* rhombohedral Mn2 O6 Sc1 Ta1 (R3, rhombohedral): r²SCAN+U formation energy -2.9 eV per atom
* triclinic As2 Fe3 O12 Sb1 (P1, triclinic): r²SCAN+U formation energy -1.5 eV per atom
* hexagonal Ag2 Bi3 Pd1 (P6₃/mcm, hexagonal): DFT (r2SCAN) formation energy 0.0 eV per atom
* hexagonal In1 Rh1 Y1 (P6̄2m, hexagonal): r²SCAN+rVV10 formation energy -0.8 eV per atom
* orthorhombic ordered W₀.₇₅Mo₀.₂₅B (Amm2, orthorhombic): DFT (r2SCAN) formation energy -0.4 eV per atom
* hexagonal Cu2 Y1 (P6/mmm, hexagonal): DFT (r2SCAN) formation energy -0.2 eV per atom
* PdPb2 (I4/mcm): DFT-PBEsol formation energy -0.2 eV per atom
* UOsAl (Cmcm): DFT (r2SCAN) formation energy -0.4 eV per atom
* LiNiAc2O6 (Fm-3m): DFT (r2SCAN) formation energy -2.5 eV per atom
* tetragonal F2 K1 Mo1 O1 (P4/mmm, tetragonal): DFT (r2SCAN) formation energy -2.3 eV per atom
* LiGaBr4 (P21/c): HSE06+D3 formation energy -1.2 eV per atom
* orthorhombic F8 Ge1 Th1 (Cmcm, orthorhombic): r²SCAN+rVV10 formation energy -3.5 eV per atom
* hexagonal B1 Si2 V3 Zr3 (P6̄2m, hexagonal): DFT (r2SCAN) formation energy -0.7 eV per atom
* tetragonal Au7 In3 Pd2 (P4/mmm, tetragonal): DFT (r2SCAN) formation energy -0.2 eV per atom
* tetragonal Ag1 Se2 Y1 (P4̄2₁m, tetragonal): r²SCAN+rVV10 formation energy -1.4 eV per atom
* orthorhombic H2 O2 Pb1 (Cmc2₁, orthorhombic): r²SCAN+rVV10 formation energy -1.1 eV per atom [observed: H2 O2 Pb1 (phase not stated): formation enthalpy = -515.9 kJ/mol (298 K)]